DFT results

When Na3 S4 Sb1 in I-43m, No. 217 is calculated with a fit to the RPA's screening (on r2SCAN's bands), the screening parameter μ is 1.18 Å⁻¹.
When Sb4 Sn5 Te3 in P-3m1, No. 164 is calculated with r2SCAN+rVV10, the magnetization M is 0.0 μB/atom.
We ran r2SCAN on Ca2PdPt2 in Immm and found that its magnetization M is 0.0 μB/atom.
When B2 Ti2 Zn1 in P4/mbm, No. 127 is calculated with r2SCAN, the ΔH_f is -0.7 eV per atom.